crystal  space group  system  method  compression modulus [GPa]
KIrSe2  P-3m1, No. 164  in the KIrS2 lattice  DFT (PBEsol)  113
Ag2Zn3Ga3  R32, No. 155  -  DFT (PBEsol)  93
ReNi7  Fm-3m, No. 225  -  SevenNet-0 (machine-learned potential)  229
Pb2Y2ZnW2O12  R-3, No. 148  -  MACE-MPA-0+D3(BJ) (machine-learned potential)  126
Ba2MnTeO6  Fm-3m, No. 225  -  DFT (PBEsol)  133
ZnInAsS  R3m, No. 160  in the CdInAsS lattice  PET-MAD-S 1.6 (machine-learned potential)  37
Cd6Ni  R-3  -  DFT (r2SCAN)  73
WPd2Au  R-3m, No. 166  -  PET-MAD-S 1.6 (machine-learned potential)  168